According to DFT-r2SCAN, Ga₃Al₅N₄P₄ (No. 1) has an electron effective mass of 0.43 m_e. At the DFT (LDA) level, AlGaAg₂O₄ (No. 82) (remark: doubtful: the gap is so narrow that the bands may be inverted) shows an electron effective mass of 0.24 m_e. According to LAK, Li3SbO4 (P2/c) has an electron effective mass of 0.60 m_e. According to DFT-PBEsol, HfK₂H₄F₂ (No. 38) (remark: doubtful) has an electron effective mass of 1.87 m_e. According to DFT-PBEsol, MgFr₂F₄ (No. 139) has an electron effective mass of 0.35 m_e. According to DFT-PBEsol, ZnCd₂SeTe₂ (No. 8) has an electron effective mass of 0.06 m_e. At the PBEsol+D3(BJ)+SOC level, GaInLiNaS₄ (No. 82) shows an electron effective mass of 0.30 m_e. According to DFT-PBEsol, ordered Ta₀.₅Nb₁.₅O₅ (No. 6) (remark: doubtful) has an electron effective mass of 0.72 m_e. According to HISS, In4GaPAs4 (Cm) has an electron effective mass of 0.05 m_e. According to GAM, SnZnCs₂TeSe₃ (No. 8) has an electron effective mass of 0.29 m_e. According to DFT-PBEsol, Ga₂ZnS₂Te₂ (No. 1) has an electron effective mass of 0.15 m_e. According to DFT-PBEsol, BiSr₄Cs₂SbO₁₀ (No. 12) has an electron effective mass of 0.58 m_e.